* Sr2AsI (space group R-3m), (11-20)-oriented surface, 18.2-Å-thick slab: HISS calculated VBM–CBM gap 1.9 eV
* PdPbF6 (space group R-3m), Cr(Pd), sublattice concentration 1/4: r2SCAN+rVV10 total magnetic moment per cell 2 μB, maximum site-projected spin moment 1.774 μB
* GaAl3AsSb3 (space group P3m1), (11-20)-oriented surface, 10.7-Å-thick slab: HSE06 VBM depth below vacuum 5.4 eV
* SrMgLaIn (space group P4mm): PBEsol θ_D^el 196.7 K
* zinc telluride (space group R-3m), nanosheet, thickness of 2 layers: PBEsol+D3(BJ) electron effective mass 0.09 m0
* SrAg9Zn3 (space group C2/m), O(i)×, 26-atom host supercell: r2SCAN density of states within about 0.4 eV of the Fermi energy 0.295 states/eV per atom
* Ta3V (space group Fm-3m), (110) surface, 4.5 Å film: LDA WF 4.3 eV
* Yb5Cu2Cd (space group Fmmm), Ta(Yb) (3-fold site), sublattice concentration 1/20: PBEsol (remark: doubtful) density of states within about 0.4 eV of the Fermi energy 5.004 states/eV per atom
* Ag3BiSe4 (space group I-42m), Hg(Ag) (site 1 of 2), sublattice concentration 1/12: HSE12s density of states within about 0.4 eV of the Fermi energy 0.208 states/eV per atom
* SnZrCl6 (space group R-3), Sb(Sn), sublattice concentration 1/4: PBEsol (remark: doubtful: the moment doesn't fit the electron count, so bands are partly filled on this k-mesh) total magnetic moment per cell 0.752 μB, maximum site-projected spin moment 0.160 μB
* TiNiGe2 (space group P4/nmm), (100)-oriented surface, 7.4-Å-thick slab: PBEsol ⟨d_NN⟩ 2.459 Å, film thickness (nucleus to nucleus) 5.830 Å, minimum atomic pair distance r_min 2.282 Å
* Hf2Ni2Zn3 (space group C2/m): PBEsol density of states within about 0.2 eV of the Fermi energy 0.561 states/eV per atom, arithmetic mean of the Voigt and Reuss shear moduli 62.23 GPa, aggregate Young's modulus Y (VRH) 163.4 GPa, Hill-averaged Poisson ratio 0.313, v_L (polycrystal) 4.589 km s⁻¹, speed of sound (shear waves, polycrystal) 2.394 km s⁻¹
* β-iron disilicide, Ni(Si) (site 2 of 2), sublattice concentration 1/16: PBEsol energy of substitution 2.0 eV
* Ti4CoPd (space group P4/mmm): r2SCAN density of states within about 0.4 eV of the Fermi energy 0.729 states/eV per atom, spin polarization near the Fermi level 5.30 %, maximum site-projected spin moment 1.244 μB
* HfGeSi2O8 (space group Immm), Va(Si)×, 48-atom host supercell: r2SCAN+rVV10 (remark: doubtful: the moment doesn't fit the electron count, so bands are partly filled on this k-mesh) total magnetic moment per cell 2.912 μB, maximum site-projected spin moment 0.596 μB
* ZnCd5SnO8 (space group Immm): r2SCAN (remark: doubtful: the cell and its end members may not have kept one structure) Cd6SnO8–Zn6SnO8 mixing energy (Fm-3m endmembers as reference) 22.66 meV per atom